rhombohedral Pt$_{14}$ZnGe (R3m, #160), (02$\bar{2}$1) face by r2SCAN -> surface energy γ 1.65 J/m²
tetragonal LiFe$_2$Ir$_4$Ga (I4$_1$/amd, #141), (101) face by r2SCAN -> surface energy γ 2.59 J/m²
cubic Ti$_3$TaIr$_2$O (Fd$\bar{3}$m, #227), (331) face by r2SCAN -> surface energy γ 2.47 J/m²
monoclinic ordered In$_{0.2}$Al$_{0.8}$N (P2$_1$, #4), (101) face by r2SCAN -> surface energy γ 2.42 J/m²
CsCuHfSe3 (Cmcm), (001) surface by r2SCAN -> surface energy γ 0.38 J/m²
monoclinic SrMgCdP$_2$ (C2/m, #12), (20$\bar{1}$) face by PBEsol -> surface energy γ 0.57 J/m²
monoclinic Bi$_3$Mn$_2$SbS$_8$ (Cm, #8), (001) face by r2SCAN+rVV10 -> surface energy γ 0.27 J/m²
hexagonal MgZrAs$_2$ (P6$_3$mc, #186), (10$\bar{1}$1) face by r2SCAN -> surface energy γ 0.89 J/m²